GaPOSeS$_2$ (P1) | r²SCAN+D3(BJ) (remark: doubtful: it includes the strain energy of another functional's geometry) | energy of mixing from GaPOS3 and GaPOSe3 in the P1 structure: 0.066 meV/atom